With hybrid DFT (HSE06), we obtain for the (110) surface plane of cubic distrontium silicide (top layer half a plane of Sr₂Si, then Sr₂Si, from the bulk band edges) an E_vac − E_CBM of 2.4 eV. Calculations on the (001) surface plane of Pb₉O₄Br₁₀ (P4/n, No. 85) (top layer half a plane of Br, then 5 Br, from the bulk band edges) with hybrid DFT (HSE06) yield an E_vac − E_CBM of 3.5 eV. Calculations on the (111) surface plane of monoclinic argentic oxide (top layer O, then 2 Ag, from the bulk band edges) with hybrid DFT (HSE06) yield an E_vac − E_CBM of 5.9 eV. Calculations on the (001) surface plane of SrLa₂Ta₂N₆ (I4/mmm, No. 139) (top layer half a plane of Sr, then 2 N, from the bulk band edges) with hybrid DFT (HSE06) (remark: The ionisation energy lies outside the usual range, so it may be wrong) yield an E_vac − E_CBM of 0.4 eV. With hybrid DFT (HSE06), we obtain for the (001) surface plane of NbVO₄ (C2/m, No. 12) (top layer 2 O, then V, from the bulk band edges) an E_vac − E_CBM of 3.2 eV. With DFT (r2SCAN), we obtain for the (001) surface plane of calcium wolframate (I4₁/a, No. 88) (top layer 2 O, then CaW, from the bulk band edges) an E_vac − E_CBM of 3.3 eV. Calculations on the (010) surface plane of monoclinic cerium orthoniobate (top layer 2 O, then Ce, from the bulk band edges) with r²SCAN+U yield an E_vac − E_CBM of 3.2 eV. With hybrid DFT (HSE06), we obtain for the (011) surface of breyite (CaSiO3) (P-1) (ending in O over CaO2, from the bulk band edges) an E_vac − E_CBM of 1.4 eV. With hybrid DFT (HSE06), we obtain for the (001) surface of β-Li2TiO3 (C2/c) (ending in half a plane of Li over 3 O, from the bulk band edges) an E_vac − E_CBM of 0.3 eV. With hybrid DFT (HSE06), we obtain for the (010) surface plane of BaZnTe₂O₇ (Ama2, No. 40) (top layer Ba, then 2 O, from the bulk band edges) an E_vac − E_CBM of 2.3 eV. With DFT (r2SCAN), we obtain for the (110) surface of CaC2 (I4/mmm) (ending in CaC2 over CaC2, from the bulk band edges) an E_vac − E_CBM of 3.5 eV. Calculations on the (100) surface of K2CoCl4 (P21/c) (ending in K over Cl, from the bulk band edges) with hybrid DFT (HSE06) yield an E_vac − E_CBM of 1.8 eV. Calculations on the (001) surface plane of BiRuO₅ (P1, No. 1) (top layer O, then 2 O, from the bulk band edges) with hybrid DFT (HSE06) yield an E_vac − E_CBM of 6.8 eV. With DFT (r2SCAN), we obtain for the (110) surface plane of silicon(IV) oxide (Cc, No. 9) (top layer O, then Si, from the bulk band edges) an E_vac − E_CBM of 2.2 eV. As measured, SiO2 (amorphous) has an electron affinity of 0.9 eV (300 K, approximate). With hybrid DFT (HSE06), we obtain for the (100) surface plane of dibismuth triselenide (C2/m, No. 12) (top layer Se, then Bi and Se, from the bulk band edges) an E_vac − E_CBM of 4.9 eV. Calculations on the (110) surface plane of La₁₅GdO₂₄ (C2, No. 5) (top layer LaO₂, then O, from the bulk band edges) with DFT (r2SCAN) yield an E_vac − E_CBM of 0.5 eV.